Simulation summary

## BFCl2 (Cmcm), at 6 GPa
HSE06+D3 results
calculated lowest direct band-gap energy E_dir: 6.369 eV

## HfTiN2O (No. 107), -1.6% isotropic strain within the (110) plane
r²SCAN results
calculated lowest direct band-gap energy E_dir: 1.555 eV